| formula | symmetry | system | theory | remark | result |
|---|---|---|---|---|---|
| Al3Co2Mn(110) slab | P4/mmm | thickness t = 8.0 Å | r²SCAN | doubtful | vacuum work function 4.79 eV |
| anti-NiAs-type NbN | - | Re on the Nb site, site fraction 1/18 | r2SCAN+SOC | - | density of states N(E) averaged over approximately E_F ± 0.4 eV 0.159 states/eV per atom |
| Zr4ScSe8 | R-3m | neutral Zr-on-Se antisite defect (4-fold site), 26 atoms per supercell, pure elements as reference | mBEEF | doubtful: it includes the strain energy of another functional's geometry | formation energy E_f 3.68 eV |
| Zn5Ni2La | - | thin film exposing the (010) face, ~7 Å thick, indexed on the ordered crystal's axes, outermost Zn replaced by Hg | optB88-vdW | - | vacuum work function 4.16 eV |
| Pt8V(110) slab | I4/mmm | thickness t = 17.6 Å | PET-OMat-S (machine-learned potential) | - | surface energy 1.80 J/m^2 |
| SnZnCu2S4 | I-42m | W on the Sn site, site fraction 1/5 | HSE | - | unit cell dimension a 5.425 angstrom; c-axis length 10.89 angstrom; average bond length at the dopant site (4 nearest neighbors) 2.310 angstrom; ΔV_atom/V_atom -0.776 % |
| Sc6Mg2CO | Fm-3m | Cd on the Mg site, site fraction 1/6 | r2SCAN+SOC | - | substitutional energy -0.96 eV |
| Ag2RbCl3 | - | thin film exposing the (010) face, ~8 Å thick, indexed on the ordered crystal's axes, outermost Ag replaced by Cu | HISS | - | ionization potential 5.89 eV |
| TaInMn2O6 | R3 | neutral Ta-on-In antisite defect, 40 atoms per supercell, pure elements as reference | vdW-DF2 | doubtful: it includes the strain energy of another functional's geometry | formation energy E_f -1.97 eV |
| FeMgLiO3 | C2 | Sn on the Fe site, site fraction 1/8 | GGA-PBEsol | doubtful: the moment doesn't fit the electron count, so bands are partly filled on this k-mesh | total spin magnetic moment of the cell 4.495 μB; largest on-site spin moment 3.749 μB |
| wurtz-kesterite FeAg2SiS4 | - | neutral missing S atom (site 3 of 4), 32-atom host supercell | HSE | - | total spin magnetic moment of the cell 16 μB; largest on-site spin moment 3.483 μB |
| SnTi4N2O(11-20) slab | P-6m2 | thickness t = 4.6 Å | r²SCAN | - | surface energy 1.92 J/m^2 |
| La2Si2O7(110) slab | C2/m | thickness t = 5.7 Å | r2SCAN+D4 | - | E_vac − E_CBM 1.32 eV |
| HfY2CaAs4 | P2/m | Sc on the Hf site, site fraction 1/4 | vdW-DF2 | - | density of states N(E) averaged over approximately E_F ± 0.4 eV 0.205 states/eV per atom |
| PtCoIr2 | R3m | - | HSE | doubtful: it includes the strain energy of another functional's geometry | heat of formation -0.09 eV/atom |
| moncheite (PtTe2) | - | Ti on the Pt site, doped with 16.7% titanium | GGA-PBEsol | - | density of states N(E) averaged over approximately E_F ± 0.4 eV 0.495 states/eV per atom; spin polarization near E_F 10.88 %; total spin magnetic moment of the cell 0.465 μB; largest on-site spin moment 0.365 μB |
| ZnSnSeTe | P63mc | - | rVV10 | - | directionally averaged hole effective mass (harmonic mean) 0.237 m_e; shear modulus (VRH average) 11.60 GPa; polycrystalline Young's modulus (Hill) 30.43 GPa; C11 63.60 GPa; C12 21.78 GPa |
| ordered Ba1.5Sr1.5SnO | R-3m | - | r²SCAN | - | unit cell dimension a 7.500 angstrom; c-axis length 18.46 angstrom; ρ 5.230 g/cm3; nearest-neighbor distance averaged over all atoms 2.860 angstrom; average distance d_avg from Sn to the 12 nearest atoms 3.756 angstrom |
| AuAg2Ca3PSb2 | Amm2 | - | BEEF-vdW | - | mean atomic volume 24.2 Å³ per atom |
| SnNi8As2(100) slab | P-1 | thickness t = 4.1 Å | DFT-LDA | doubtful: it includes the strain energy of another functional's geometry | surface energy 1.86 J/m^2 |
| CuSc3Mg2 | P4/mmm | - | HSE12 | - | density of states N(E) averaged over approximately E_F ± 0.4 eV 0.467 states/eV per atom |
| L12 Ir3Sc | Pm-3m | - | HSE | - | density of states N(E) averaged over approximately E_F ± 0.4 eV 0.719 states/eV per atom |
| CrNbS5 | P21/m | free-standing 2D crystal, number of layers: 2 | r²SCAN | - | vacuum work function 5.21 eV |
| Cu3Ge | P63/mmc | neutral Cu-on-Ge antisite defect, 24-atom host supercell | r²SCAN | - | mean radial shift ⟨Δr⟩ of the defect's first neighbours (negative if inward) -0.025 angstrom; maximum change in position of a host atom 0.051 angstrom |